Computed values

Compound; Symmetry; System; Theory; Frequency below which heat is carried in 100 nm grains (50%) [cm-1]; Frequency below which heat is carried in 100 nm grains (90%) [cm-1]
SrTaAsO6; P312; at 300 K; DFT (r2SCAN); 70; 173
rubidium neodymium telluride RbNdTe₂; No. 166; for T = 300 K; r2SCAN+rVV10; 52; 98
LiV(PO4)F; P-1; at 300 K; r2SCAN+U; 90; 322
IrGeP; Pmn21; at 600 K; DFT (r2SCAN); 100; 174
Lu2CdSe4; Fd-3m; at 300 K; r2SCAN+rVV10; 35; 105
chromium selenide Cr₂Se₃; No. 163; for T = 600 K; DFT (r2SCAN); 63; 118
actinium oxide Ac₂O₃; No. 164; for T = 300 K; DFT (r2SCAN); 70; 297
bismuth rhodium selenide BiRhSe; No. 198; for T = 600 K; DFT (r2SCAN); 57; 140